[r2SCAN+rVV10] Al on the Hf sublattice paired with a missing O atom at the 180° ferroelectric domain wall on (010) in polar orthorhombic (Pca2₁) HfO2, with tetragonal displacements continuing across the wall and no slip of the polar layers, defect associate of charge +1 occupying (0, 0, 0) and (0.25, -0.25, 0.25) in reduced coordinates of the nonpolar parent, 3-fold coordinated oxygen site, 53 Å² of wall per associate: minimum bond length at Al in the minimum-energy configuration at the domain wall = 1.81 Å, Q_B(Al), lowest-energy site at the wall = 2.59 e, shortest bond length of Al in the energetically favored domain = 1.83 Å, Bader charge on Al in the energetically favored domain = 2.59 e